Crystal  Space group  System  Method  Remark  Result
LaNi  Cmcm, orthorhombic  structure optimized with r2SCAN, axes chosen so that b > c > a  LAK + Boltzmann transport with a constant relaxation time  the same calculation in r2SCAN missed its lab check on Hall coefficients for a constant mean free path; so anisotropic that a polycrystal's value can lie far from the mean  ordinary Hall coefficient for B ∥ a and ω_cτ ≪ 1 at 295 K (R_H < 0 for electrons) -2.13 ×10⁻¹⁰ m³/C; low-field ordinary Hall constant at 295 K for a field applied along the b direction (positive if hole-like) 0.018 ×10⁻¹⁰ m³/C; ordinary part of the weak-field Hall coefficient at 295 K for H//c (R_H < 0 if electron-like) -1.07 ×10⁻¹⁰ m³/C; direction-averaged ordinary low-field Hall coefficient R_H at 295 K (negative for electrons) -1.06 ×10⁻¹⁰ m³/C
L12 PdCu3  -  structure optimized with r2SCAN  r2SCAN + Boltzmann transport with a constant relaxation time  this method missed its lab check on Hall coefficients for a constant mean free path  weak-field ordinary Hall coefficient at 295 K -0.829 ×10⁻¹⁰ m³/C
MgCuSn  F-43m  r2SCAN structure  PBEsol + Boltzmann transport with a constant mean free path  the same calculation in r2SCAN missed its lab check  weak-field ordinary Hall coefficient at 295 K 1.88 ×10⁻¹⁰ m³/C
Cs5Cd2Tl11  Amm2, orthorhombic  structure optimized with r2SCAN, axes chosen so that b > c > a  LAK + Boltzmann transport with a constant relaxation time  the same calculation in r2SCAN missed its lab check on Hall coefficients for a constant mean free path; so anisotropic that a polycrystal's value can lie far from the mean  ordinary Hall coefficient for B ∥ a and ω_cτ ≪ 1 at 295 K (R_H < 0 for electrons) 54.3 ×10⁻¹⁰ m³/C; low-field ordinary Hall constant at 295 K for a field applied along the b direction (positive if hole-like) 24.3 ×10⁻¹⁰ m³/C; ordinary part of the weak-field Hall coefficient at 295 K for H//c (R_H < 0 if electron-like) 19.8 ×10⁻¹⁰ m³/C; direction-averaged ordinary low-field Hall coefficient R_H at 295 K (negative for electrons) 32.8 ×10⁻¹⁰ m³/C